{"formula": "orthorhombic Rb2BaCdBi2", "sg": "#26", "xc": "r²SCAN+rVV10", "number of electrons in occupied 4p states per Rb atom": 6.0, "occupied Rb 4p band centre relative to the VBM [eV]": -12.50, "number of electrons in occupied 5p states per Ba atom": 6.0, "occupied Ba 5p band centre relative to the VBM [eV]": -13.57, "number of electrons in occupied 4d states per Cd atom": 10, "occupied Cd 4d band centre relative to the VBM [eV]": -8.64}
{"formula": "tetragonal RuAl14", "sg": "#136", "xc": "r²SCAN", "number of electrons in occupied 4d states per Ru atom": 7.7, "centroid of the occupied Ru 4d PDOS (EF = 0) [eV]": -2.92, "number of electrons in occupied 3p states per Al atom": 2.1, "centroid of the occupied Al 3p PDOS (EF = 0) [eV]": -4.50}
{"formula": "orthorhombic rhodium diselenide", "sg": "#58", "xc": "r²SCAN", "number of electrons in occupied 4d states per Rh atom": 8.0, "centroid of the occupied Rh 4d PDOS (EF = 0) [eV]": -3.34, "number of electrons in occupied 4p states per Se atom": 4.2, "centroid of the occupied Se 4p PDOS (EF = 0) [eV]": -4.73}
{"formula": "Na2NiMn2O6", "sg": "C2/m", "xc": "r²SCAN+U", "number of electrons in occupied 3d states per Ni atom": 8.2, "occupied Ni 3d band centre relative to the VBM [eV]": -2.45, "number of electrons in occupied 3d states per Mn atom": 4.8, "occupied Mn 3d band centre relative to the VBM [eV]": -4.12, "number of electrons in occupied 2p states per O atom": 5.0, "occupied O 2p band centre relative to the VBM [eV]": -3.06}
{"formula": "tetragonal Rb2SiCl5F", "sg": "#107", "xc": "r²SCAN+rVV10", "number of electrons in occupied 4p states per Rb atom": 6.0, "occupied Rb 4p band centre relative to the VBM [eV]": -8.59, "number of electrons in occupied 3p states per Si atom": 1.1, "occupied Si 3p band centre relative to the VBM [eV]": -4.28, "number of electrons in occupied 3p states per Cl atom": 5.5, "occupied Cl 3p band centre relative to the VBM [eV]": -1.59}
{"formula": "monoclinic TiVMn2As4", "sg": "#10", "xc": "r²SCAN", "number of electrons in occupied 4s states per As atom": 1.7, "centroid of the occupied As 4s PDOS (EF = 0) [eV]": -11.46, "number of electrons in occupied 4p states per As atom": 3.9, "centroid of the occupied As 4p PDOS (EF = 0) [eV]": -3.54}
{"formula": "C4H16B5NO11", "sg": "P1", "xc": "r²SCAN+rVV10", "number of electrons in occupied 2p states per C atom": 3.0, "occupied C 2p band centre relative to the VBM [eV]": -3.83, "number of electrons in occupied 1s states per H atom": 0.6, "occupied H 1s band centre relative to the VBM [eV]": -5.29, "number of electrons in occupied 2p states per B atom": 1.1, "occupied B 2p band centre relative to the VBM [eV]": -5.01}
{"formula": "C9H18S2Te", "sg": "P21", "xc": "r²SCAN+rVV10", "number of electrons in occupied 2p states per C atom": 3.3, "occupied C 2p band centre relative to the VBM [eV]": -5.98, "number of electrons in occupied 1s states per H atom": 0.7, "occupied H 1s band centre relative to the VBM [eV]": -6.01, "number of electrons in occupied 5s states per Te atom": 1.8, "occupied Te 5s band centre relative to the VBM [eV]": -9.91}